First-principles data

Compound & Symmetry & Method & B$_{0}$ [GPa] \\
\hline
trigonal C$_{4}$SiTaZr$_{2}$ & P3m1, No. 156 & MACE-MPA-0 (machine-learned potential) & 158 \\
BeMgGe2As4 & I-42m & PET-OMat-S (machine-learned potential) & 58 \\
PtCoSi & F-43m & MACE-MPA-0 (machine-learned potential) & 182 \\
orthorhombic OPScSr & Pmc2$_{1}$, No. 26 & SG4 & 54 \\
V2Ru3 & I4/mmm & PET-OMat-S (machine-learned potential) & 231 \\
tetragonal HfN$_{2}$Zn & I$\bar{4}$2d, No. 122 & GGA-PBEsol & 154 \\
MgHgTe2 & C2/m & MACE-MPA-0 (machine-learned potential) & 25 \\
Sr2SeS2 & C2/m & PET-MAD-S 1.6 (machine-learned potential) & 47 \\